Calculated properties

## CaYAgZn (#99), (100) surface plane, terminated by a half layer of AgZn, with CaY beneath
r2SCAN meta-GGA results
tensile surface stress averaged over directions: 0.4 N/m

## Ag2B2SeS3 (C2), S on Se's site
r2SCAN with HSE06 band edges results
remark: further charges may be stable; Its formation energy is below zero at every Fermi level, so either the crystal takes up this defect in bulk, or a competing phase that would limit it isn't listed
zero phonon line (hole capture at charge -2): 2.37 eV
relaxation energy (hole capture at charge -2): 0.41 eV
mean phonon energy (hole capture at charge -2): 40 meV
classical barrier to nonradiative capture (hole capture at charge -2): 2.31 eV
emission peak if radiative (hole capture at charge -2): 1.95 eV
emission width at 300 K (hole capture at charge -2): 0.38 eV

## Ba2SiS4 (Pnma), (010) surface, ending in half a plane of S over Ba2SiS2, from the bulk band edges
HSE06 hybrid DFT results
ionization potential: 6.27 eV

## thiospinel CoRh2S4 (Fd-3m), (311) surface, ending in 3 S over S, from the bulk band edges
HSE06 hybrid DFT results
electron affinity: 5.09 eV

## AgGeSiP$_{3}$ (#8), chromium substitutional on germanium, optimal growth conditions for forming the defect
r2SCAN with HSE06 band edges results
remark: further charges may be stable
formation energy with Fermi level in mid gap: 0.87 eV

## In3AsP2 (Cc), As vacancy, in the growth that favours it most
r2SCAN+rVV10 with HSE06 band edges results
remark: further charges may be stable
formation energy with Fermi level at valence band top (charge +1): 1.55 eV
formation energy with Fermi level at valence band top (charge 0): 2.28 eV
formation energy with Fermi level at valence band top (charge -1): 2.92 eV
formation energy with Fermi level at valence band top (charge -2): 4.47 eV
formation energy with Fermi level at valence band top (charge -3): 6.02 eV

## Ca$_{6}$Sb$_{2}$AsP (#14), carbon substitutional on antimony
r2SCAN+rVV10 with HSE06 band edges results
remark: further charges may be stable
unpaired electrons (charge +3): 2
unpaired electrons (charge +2): 1
unpaired electrons (charge 0): 1
unpaired electrons (charge -1): 0.00

## ScTiSbO$_{6}$ (#163), hydrogen interstitial
r2SCAN with HSE06 band edges results
remark: further charges may be stable
emission width at 300 K (hole capture at charge 0): 0.64 eV